Compound & System & Functional & Remark & Mean bond distance from O to its 4 nearest-neighbor cations at the surface the polarization points toward [angstrom] & Average Bader charge of O_4c on the P+ surface [e] \\
\hline
a free-standing (111) film of 3 cation layers cut from polar orthorhombic (Pca21) HfO2 & polar axis c, with 1 × (F⁻ added on the positive face and O replaced by F on the negative face) per 45 Å² cell & r2SCAN+rVV10 & not checked against measurements & 2.17 & -1.34 \\